DFT results

monoclinic HfO<sub>2</sub>, C<sub>O</sub>–C<sub>O</sub> center, charge -1, spin 1/2, on the O site with 4 Hf at a mean 2.20 Å and the O site with 3 Hf at a mean 2.08 Å, about C1 symmetry, nucleus: Hf with 5 O at 2.03 to 2.46 Å and 2 C at 2.12 to 2.17 Å, 2.17 Å from the atom with the most spin; HSE06 (remark: hardly checked against measurements for such a metal; the orbital term is left out, and may be large; the isotropic part lacks core polarization); isotropic component of the ¹⁷⁷Hf hyperfine tensor -12.6 MHz; ¹⁷⁷Hf anisotropic hyperfine parameter b (A∥ = a + 2b) -0.46 MHz